DFT results

compound	system	theory	remark	result
polar o-phase of Hf₀.₅Zr₀.₅O₂ (Pca2₁)	single-domain (011) epitaxial film at -2% in-plane biaxial strain, single Hf₁₆Zr₁₆O₆₄ SQS, 1 ∥ long axis, 3 ∥ polarization defined relative to the fluorite phase	GGA-PBEsol	not checked against measurements	d33,f along the film normal -0.82 pm/V
wz-AlN with a cation-site Gd concentration of 8.33%	(0001) film, biaxial strain ε = +3%, one Al₄₄Gd₄N₄₈ quasirandom cell, no domain walls	r²SCAN+rVV10	this method missed its lab check	d33,f along the film normal 8.52 pm/V
wurtzite AlN co-doped with Li (16.7% of cation sites) and Ta (16.7% of cation sites)	fully relaxed, single Al₃₂Li₈Ta₈N₄₈ SQS, single domain	HSE	the same calculation in r2SCAN+rVV10 missed its lab check; functionals disagree widely	effective piezoelectric coefficient d33,f of a clamped film along c 21.77 pm/V
Mg-substituted polar orthorhombic Hf₀.₅Zr₀.₅O₂ with Mg on 3.12% of cation sites and 1.56% of the O sites vacant to compensate it	single-domain (001) epitaxial film at +2% in-plane biaxial strain, single Zr₁₆Hf₁₅MgO₆₃ SQS, 1 ∥ long axis, 3 ∥ polarization defined relative to the fluorite phase	GGA-PBEsol	not checked against measurements	d33,f along the film normal -5.66 pm/V
wurtzite AlN co-doped with Mg (16.7% of cation sites) and Ti (16.7% of cation sites)	(0001) film, biaxial strain ε = +3%, one Al₃₂Mg₈Ti₈N₄₈ quasirandom cell, no domain walls	GGA-PBEsol	the same calculation in r2SCAN+rVV10 missed its lab check; functionals disagree widely	d33,f along the film normal 26.54 pm/V
polar o-phase of ZrO₂ (Pca2₁)	(101) film, +1% biaxial strain, single domain, axis 1 = long axis, axis 3 ∥ P (fluorite reference)	GGA-PBEsol	not checked against measurements	d33,f along the film normal -3.34 pm/V
B-substituted polar orthorhombic Hf₀.₅Zr₀.₅O₂ with B on 6.25% of cation sites and 1.56% of the O sites vacant to compensate it	σ = 0, Hf₁₅Zr₁₅B₂O₆₃ SQS (one configuration), monodomain, direction 1 = longest axis, direction 3 = +P defined from the fluorite structure	LDA	not checked against measurements	effective piezoelectric coefficient d33,f of a clamped film along c -3.43 pm/V
Ca-substituted polar orthorhombic Hf₀.₅Zr₀.₅O₂ with Ca on 3.12% of cation sites and 1.56% of the O sites vacant to compensate it	single-domain (111) epitaxial film at -2% in-plane biaxial strain, single Zr₁₆Hf₁₅CaO₆₃ SQS, 1 ∥ long axis, 3 ∥ polarization defined relative to the fluorite phase	r²SCAN+rVV10	not checked against measurements	d33,f along the film normal -3.80 pm/V
Sc-substituted polar orthorhombic HfO₂ with Sc on 6.25% of cation sites and 1.56% of the O sites vacant to compensate it	single-domain (111) epitaxial film at +2% in-plane biaxial strain, single Hf₃₀Sc₂O₆₃ SQS, 1 ∥ long axis, 3 ∥ polarization defined relative to the fluorite phase	r²SCAN+rVV10	not checked against measurements	d33,f along the film normal 0.06 pm/V
wurtzite-type ZnO	(0001) thin film under +1% epitaxial strain, equal biaxial, single domain	r²SCAN+rVV10	not checked against measurements; may be wrong, to judge by measurements	d33,f along the film normal 7.26 pm/V
polar o-ZrO₂ with 6.25% of the cations replaced by Si	single-domain (001) epitaxial film at -2% in-plane biaxial strain, single Zr₃₀Si₂O₆₄ SQS, 1 ∥ long axis, 3 ∥ polarization defined relative to the fluorite phase	r²SCAN+rVV10	not checked against measurements; functionals disagree widely	d33,f along the film normal -2.94 pm/V
wurtzite Al0.67Sc0.33N with Ga on 16.7% of the cation sites	(0001) film at +2% biaxial strain, one quasi-random Al24Sc16Ga8N48 cell, single domain	GGA-PBEsol	the same calculation in r2SCAN+rVV10 missed its lab check	d33,f along the film normal 21.38 pm/V
Sc-substituted polar orthorhombic Hf₀.₅Zr₀.₅O₂ with Sc on 6.25% of cation sites and 1.56% of the O sites vacant to compensate it	single-domain (001) epitaxial film at 0% in-plane biaxial strain, single Hf₁₅Zr₁₅Sc₂O₆₃ SQS, 1 ∥ long axis, 3 ∥ polarization defined relative to the fluorite phase	LDA	not checked against measurements	d33,f along the film normal -3.66 pm/V
Sr-substituted polar orthorhombic HfO₂ with Sr on 6.25% of cation sites and 3.12% of the O sites vacant to compensate it	single-domain (111) epitaxial film at -2% in-plane biaxial strain, single Hf₃₀Sr₂O₆₂ SQS, 1 ∥ long axis, 3 ∥ polarization defined relative to the fluorite phase	r²SCAN	not checked against measurements	d33,f along the film normal -5.82 pm/V
Ga-substituted polar orthorhombic Hf₀.₅Zr₀.₅O₂ with Ga on 12.5% of cation sites and 3.12% of the O sites vacant to compensate it	single-domain (111) epitaxial film at 0% in-plane biaxial strain, single Hf₁₄Zr₁₄Ga₄O₆₂ SQS, 1 ∥ long axis, 3 ∥ polarization defined relative to the fluorite phase	GGA-PBEsol	not checked against measurements	d33,f along the film normal -2.81 pm/V
Ga-substituted polar orthorhombic Hf₀.₅Zr₀.₅O₂ with Ga on 6.25% of cation sites and 1.56% of the O sites vacant to compensate it	single-domain (111) epitaxial film at 0% in-plane biaxial strain, single Hf₁₅Zr₁₅Ga₂O₆₃ SQS, 1 ∥ long axis, 3 ∥ polarization defined relative to the fluorite phase	r²SCAN+rVV10	not checked against measurements	d33,f along the film normal -3.23 pm/V
Sc-substituted polar orthorhombic ZrO₂ with Sc on 6.25% of cation sites and 1.56% of the O sites vacant to compensate it	single-domain (111) epitaxial film at +3% in-plane biaxial strain, single Zr₃₀Sc₂O₆₃ SQS, 1 ∥ long axis, 3 ∥ polarization defined relative to the fluorite phase	r²SCAN	not checked against measurements; the polar phase is strongly distorted	d33,f along the film normal 11.37 pm/V
wz-ZnO with a cation-site Ca concentration of 41.7%	fully relaxed, single Zn₂₈Ca₂₀O₄₈ SQS, single domain	HSE	the same calculation in r2SCAN+rVV10 missed its lab check	effective piezoelectric coefficient d33,f of a clamped film along c 20.60 pm/V
wurtzite GaN with Lu on 16.7% of the cation sites	(0001) film at 0% biaxial strain, one quasi-random Ga40Lu8N48 cell, single domain	LDA	the same calculation in r2SCAN+rVV10 missed its lab check	d33,f along the film normal 4.29 pm/V
polar orthorhombic (Pca21) Hf0.5Zr0.5O2 with Ti on 6.25% of the cation sites	(001) film at -2% biaxial strain, one quasi-random Hf15Zr15Ti2O64 cell, single domain, axis 1 the long one and 3 along the polarization as counted from fluorite	r²SCAN+rVV10	not checked against measurements	d33,f along the film normal -2.08 pm/V
wz-Al₀.₇₅Sc₀.₂₅N with a cation-site Ga concentration of 16.7%	(0001) film, biaxial strain ε = +3%, one Al₂₈Sc₁₂Ga₈N₄₈ quasirandom cell, no domain walls	r²SCAN	the same calculation in r2SCAN+rVV10 missed its lab check	d33,f along the film normal 14.29 pm/V
Mg-substituted polar orthorhombic HfO₂ with Mg on 3.12% of cation sites and 1.56% of the O sites vacant to compensate it	single-domain (001) epitaxial film at +1% in-plane biaxial strain, single Hf₃₁MgO₆₃ SQS, 1 ∥ long axis, 3 ∥ polarization defined relative to the fluorite phase	r²SCAN	not checked against measurements	d33,f along the film normal -3.97 pm/V
polar o-phase of HfO₂ (Pca2₁)	(011) film, +3% biaxial strain, single domain, axis 1 = long axis, axis 3 ∥ P (fluorite reference)	LDA	not checked against measurements	d33,f along the film normal -2.76 pm/V
polar orthorhombic (Pca21) HfO2 with Ca on 3.12% of the cation sites and compensating vacancies on 1.56% of the O sites	(001) film at -3% biaxial strain, one quasi-random Hf31CaO63 cell, single domain, axis 1 the long one and 3 along the polarization as counted from fluorite	r²SCAN+rVV10	not checked against measurements; functionals disagree widely	d33,f along the film normal -1.08 pm/V
wz-AlN with a cation-site Sc concentration of 16.7%	(0001) film, biaxial strain ε = 0%, one Al₄₀Sc₈N₄₈ quasirandom cell, no domain walls	GGA-PBEsol	not checked against measurements	d33,f along the film normal 8.00 pm/V
wurtzite AlN co-doped with Mg (8.33% of cation sites) and Si (8.33% of cation sites)	(0001) film, biaxial strain ε = -2%, one Al₄₀Mg₄Si₄N₄₈ quasirandom cell, no domain walls	LDA	the same calculation in r2SCAN+rVV10 missed its lab check	d33,f along the film normal 3.11 pm/V
wz-ZnO with a cation-site Be concentration of 25%	(0001) film, biaxial strain ε = +1%, one Zn₃₆Be₁₂O₄₈ quasirandom cell, no domain walls	r²SCAN+rVV10	this method missed its lab check	d33,f along the film normal 5.65 pm/V
polar orthorhombic (Pca21) ZrO2 with Ba on 3.12% of the cation sites and compensating vacancies on 1.56% of the O sites	(001) film at -2% biaxial strain, one quasi-random Zr31BaO63 cell, single domain, axis 1 the long one and 3 along the polarization as counted from fluorite	r²SCAN+rVV10	not checked against measurements; functionals disagree widely	d33,f along the film normal -2.80 pm/V
polar orthorhombic (Pca21) ZrO2 with uncompensated vacancies on 3.12% of the O sites	(111) film at +2% biaxial strain, Zr32O62 cell, single domain, axis 1 the long one and 3 along the polarization as counted from fluorite	LDA	not checked against measurements	d33,f along the film normal -0.53 pm/V
wz-GaN with a cation-site Sc concentration of 8.33%	(0001) film, biaxial strain ε = +2%, one Ga₄₄Sc₄N₄₈ quasirandom cell, no domain walls	LDA	the same calculation in r2SCAN+rVV10 missed its lab check	d33,f along the film normal 4.38 pm/V
wurtzite GaN with Ca on 8.33% of the cation sites and Zr on 8.33% of the cation sites	(0001) film at -2% biaxial strain, one quasi-random Ga40Ca4Zr4N48 cell, single domain	r²SCAN	the same calculation in r2SCAN+rVV10 missed its lab check	d33,f along the film normal 2.08 pm/V
Sr-substituted polar orthorhombic HfO₂ with Sr on 3.12% of cation sites and 1.56% of the O sites vacant to compensate it	single-domain (001) epitaxial film at +2% in-plane biaxial strain, single Hf₃₁SrO₆₃ SQS, 1 ∥ long axis, 3 ∥ polarization defined relative to the fluorite phase	r²SCAN	not checked against measurements	d33,f along the film normal -6.55 pm/V